We ran DFT (PBE) on SnGeHfZrO6 [R3m, no. 160] and found that its hole mass (harmonic mean over directions) is 1.203 m_e.
When CdHgZnTe3 [Cm, no. 8] is calculated with RPBE, the calculated band gap is 0.42 eV.
When Zn2AsBr [P3m1] is calculated with DFT-LDA, the formation energy is -0.38 eV/atom.
When MoSSe [P-6m2, no. 187] (+2.25% shear strain between [11-20] and [1-100]) is calculated with SevenNet-0+D3(BJ) (machine-learned potential), the energy relative to the unstrained cell is 1.141 meV/atom and the shear stress is 0.875 GPa.
We ran PBE+SOC on tetragonal WSi2 [I4/mmm, no. 139] (-1.6% biaxial strain in the (001) plane) and found that its density of states within about 0.2 eV of the Fermi level is 0.099 states/eV per atom.
We ran PBE0@PBE on α-cristobalite-like CO2 (at 4 GPa) and found that its calculated smallest direct gap is 9.985 eV.
When TaO2 [Pa-3, no. 205] is calculated with r2SCAN meta-GGA, the formation energy is -2.57 eV/atom.
When TiRu2IrO8 [P2/m, no. 10] (+1.6% uniaxial strain along [100], other dimensions held) is calculated with SevenNet-0 (machine-learned potential), the energy relative to the unstrained cell is 2.068 meV/atom and the uniaxial stress, positive in tension is 3.789 GPa.